First-principles data

half-Heusler TiPtGe [F-43m] by mBJ -> calculated largest energy gap near the Fermi level 1.083 eV, calculated ε(lowest unoccupied) − ε(highest occupied) 1.083 eV
hexagonal RbK2Bi [P-6m2], Sr_K center (next to 3 Bi and 6 K), 1-in-12 replacement by AM05 (remark: doubtful) -> total spin magnetic moment of the cell 0.000 Bohr magnetons, largest local spin magnetic moment μ_spin 0.000 Bohr magnetons
cubic Li3NbO4 [I-43m], Fe_Nb center, 1-in-4 replacement by hybrid DFT (HSE06) (remark: doubtful) -> substitutional energy 7.03 eV
tetragonal HfRh4Zn2Al [P4/mmm], Ag_Rh center, 1-in-16 replacement by hybrid DFT (HSE06) -> density of electronic states g(E) within roughly 0.4 eV on either side of the Fermi level 0.145 states/eV per atom
HfZr2Co3 [P-3m1], (10-10) surface, 11.5 Å film by hybrid DFT (HSE06) (remark: doubtful) -> magnetization M 0.46 μ_B/atom
monoclinic As7P5Te12 [Cm] by r2SCAN+D3(BJ) -> ΔEf 0.12 eV atom⁻¹
tetragonal CaMg6VO8 [P4/mmm], Va_Mg[0] center (site 2 of 3), 32 atoms per supercell by DFT (PBEsol) -> total spin magnetic moment of the cell 4 Bohr magnetons, largest local spin magnetic moment μ_spin 1.521 Bohr magnetons
(001) orthorhombic WRh3 surface [Pmmn], film thickness 14.2 Å by TM -> density of electronic states g(E) within roughly 0.2 eV on either side of the Fermi level 1.008 states/eV per atom
(10-11) trigonal Pt3Ag2 surface [P-3m1], film thickness 9.4 Å by hybrid DFT (HSE06) -> calculated energy band gap 0.00 eV
La2Ir4CoAs3 [P-4m2] by DFT (PBEsol) -> density of electronic states g(E) within roughly 0.4 eV on either side of the Fermi level 0.605 states/eV per atom, spin polarisation near the Fermi level -21.06 %, largest local spin magnetic moment μ_spin 1.560 Bohr magnetons
tetragonal RuIrCo [I4mm], Co_Ru[0] center, 27-site supercell, all Δμ = 0 relative to the elemental phases by PET-OMat-S (machine-learned potential) -> E_form 0.14 eV
Th2S2SeH2, Bi_Se center in a sheet, 1-in-4 replacement by hybrid DFT (HSE06) -> VBM depth below vacuum 6.93 eV
(10-10) hexagonal Hf2ZnC surface [P6_3/mmc], film thickness 11.2 Å by DFT (PBEsol) -> density of electronic states g(E) within roughly 0.2 eV on either side of the Fermi level 0.701 states/eV per atom
cubic Cs2RbGaF6 [Fm-3m], O_F center, 1-in-18 replacement by DFT (r2SCAN) -> total spin magnetic moment of the cell 1 Bohr magnetons, largest local spin magnetic moment μ_spin 0.853 Bohr magnetons
(010) orthorhombic NiCuAl surface [Cmcm], film thickness 5.9 Å by hybrid DFT (HSE06) (remark: doubtful: it includes the strain energy of another functional's geometry) -> surface formation energy 2.00 J m-2
(110) cubic CsVCl6 surface [F-43m], film thickness 17.7 Å by DFT (r2SCAN) -> electron affinity χ 6.35 eV
triclinic Cd2Zn4SeTe5 [P1] by TPSSh -> calculated largest energy gap near the Fermi level 1.292 eV, calculated ε(lowest unoccupied) − ε(highest occupied) 1.292 eV
wolframite InTaO4, Pd_Ta center, 1-in-4 replacement by DFT (r2SCAN) -> total spin magnetic moment of the cell 1 Bohr magnetons, largest local spin magnetic moment μ_spin 0.288 Bohr magnetons
hexagonal V4ZnC2S [P-6m2] by r2SCAN+D3(BJ)-ATM -> calculated energy band gap 0.00 eV
tetragonal HfPt8 [I4/mmm] by DFT (PBEsol) (remark: without LO-TO splitting) -> highest Γ-point phonon frequency 173 cm⁻¹
(10-10) trigonal RuIr2Co2 surface [P-3m1], film thickness 6.9 Å by DFT (PBEsol) -> density of electronic states g(E) within roughly 0.2 eV on either side of the Fermi level 1.212 states/eV per atom, spin polarisation near the Fermi level -32.89 %, largest local spin magnetic moment μ_spin 1.851 Bohr magnetons
(010) orthorhombic Ag5Al surface [Cmmm], film thickness 6.0 Å by DFT (PBEsol) -> surface formation energy 1.15 J m-2
wurtzite GaP [P63mc], Ni substituting for Ga, 1 in 18 by hybrid DFT (HSE06) (remark: doubtful) -> total spin magnetic moment of the cell 3 Bohr magnetons, largest local spin magnetic moment μ_spin 1.404 Bohr magnetons
rhombohedral CaZnAsH [R-3m] by hybrid DFT (HSE06) -> unit-cell edge length a 4.141 Å, lattice constant c 29.17 Å, crystal density 4.171 g/cc, average distance from each atom to its closest neighbor 2.176 Å, minimum interatomic distance 1.735 Å